Crystal & Space group & System & Theory & Remark & Result \\
\hline
rhombohedral magnesium cadmium zinc oxide (MgCdZn3O5) & R3m, no. 160 & - & GW (G0W0 from PBE) & - & calculated band gap 1.41 eV \\
cubic lanthanum palladium antimonide (LaPdSb) & F-43m, no. 216 & - & hybrid DFT (HSE06) & - & elastic constant C44 32.52 GPa; Poisson's ratio (Hill average) 0.303; longitudinal speed of sound in a polycrystal 4.153 km/s; transverse speed of sound in a polycrystal 2.208 km/s; elastic Debye temperature 246.9 K \\
hexagonal cesium scandium sulfide (CsScS2) & P63/mmc, no. 194 & under 3 GPa pressure & DFT (r2SCAN) & without LO-TO splitting & highest zone-center phonon 381 cm-1 \\
trigonal Al6AsP3Sb2 & P3m1, no. 156 & uniaxially strained by +1% along [0001], zero transverse strain & revTPSS & - & energy relative to the unstrained cell 1.055 meV/atom; uniaxial stress, positive in tension 1.452 GPa \\
Nb3Ru4Ir & I4/mmm & - & hybrid DFT (HSE06) & - & lowest optical phonon at the zone centre (negative if imaginary) 91.90 cm⁻¹ \\
monoclinic As6Mg4PV & Cm, no. 8 & - & revM11 & - & calculated smallest direct gap 5.590 eV \\
cubic Ta-Ni-Ga compound TaNiGa & F-43m, no. 216 & - & DFT (LDA) & doubtful: the gap is so narrow that the bands may be inverted & electron effective mass 0.24 m_e \\
CrAg3S4 & P-43m & - & MS2 & - & density of states within about 0.2 eV of the Fermi level 0.613 states/eV per atom; spin polarisation near the Fermi level 37.77 %; largest spin moment on one atom 1.755 μB \\
tetragonal gold gallium sulfide (AuGaS2) & P42/m, no. 84 & - & hybrid DFT (HSE06) & - & calculated band gap 3.90 eV \\
InGaAl2Sb4 & Cm & - & DFT (PBEsol) & - & longitudinal speed of sound in a polycrystal 4.169 km/s; transverse speed of sound in a polycrystal 2.334 km/s; elastic Debye temperature 248.2 K \\
cubic Mo-Ru-Cu compound Mo2RuCu & Fm-3m, no. 225 & - & DFT (r2SCAN) & - & lowest optical phonon at the zone centre (negative if imaginary) -127.6 cm⁻¹ \\
hexagonal Sr-Pd-In compound SrPd2In & P63/mmc, no. 194 & - & DFT (PBEsol) & - & elastic constant C33 52.85 GPa; elastic constant C44 17.98 GPa; Poisson's ratio (Hill average) 0.278; longitudinal speed of sound in a polycrystal 3.336 km/s; transverse speed of sound in a polycrystal 1.850 km/s; elastic Debye temperature 215.9 K \\